Crystal  System  Theory  Remark  Result
a free-standing (-111) film of 5 cation layers cut from monoclinic (P21/c) Hf0.5Zr0.5O2  Hf and Zr in alternate planes, with 1 × (O replaced by 2 Cl) on each face per 44 Å² cell  r2SCAN+rVV10  not checked against measurements  average bond length of 2-fold coordinated Cl at the surface with the lower vacuum level 2.66 Å; ⟨q_Bader⟩ of Cl bound to 2 cations at the lower-E_vac surface -0.68 e; average bond length of 3-fold coordinated O at the surface with the lower vacuum level 2.11 Å; ⟨q_Bader⟩ of O bound to 3 cations at the lower-E_vac surface -1.31 e; average bond length of 4-fold coordinated O at the surface with the lower vacuum level 2.18 Å; ⟨q_Bader⟩ of O bound to 4 cations at the lower-E_vac surface -1.34 e
free-standing ZrO₂ slab (parent phase: polar orthorhombic Pca21, orientation: (111), cation layers: 5)  polar c axis, 1 O replaced with Cl (2 Cl per O) on each face of a 46 Å² surface cell  r2SCAN+rVV10  not checked against measurements; it may have no barrier to the lower form; only metastable  mean cation–Cl bond length for 2-coordinate Cl on the positively polarized surface 2.72 Å; average Bader charge on Cl atoms bonded to 2 cations at the positively polarized surface -0.70 e; mean cation–Cl bond length for 3-coordinate Cl on the positively polarized surface 2.76 Å; average Bader charge on Cl atoms bonded to 3 cations at the positively polarized surface -0.72 e; mean cation–O bond length for 2-coordinate O on the positively polarized surface 1.99 Å; average Bader charge on O atoms bonded to 2 cations at the positively polarized surface -1.24 e